formula  system  method  remark  log10 of the reactive sticking coefficient at 300 °C, neglecting site blocking by the layer
decomposition of surface-bound AlH(CH3)2 to surface-bound Al(CH3)2 and H on Al-terminated RuAl(100) bearing a Cp precoverage of 3.1 per nm²  lateral cell area: 1.61 nm²  harmonic transition-state theory on RPBE//rev-vdW-DF2  any barrier to entering the layer is left out  -15.8